Compound  Functional  Silicon–fluorine bond length in the adsorbate [Å]
SiFCH3 on Ni-terminated δ-Ni2Si(100), indexed with b < a < c  rev-vdW-DF2  1.63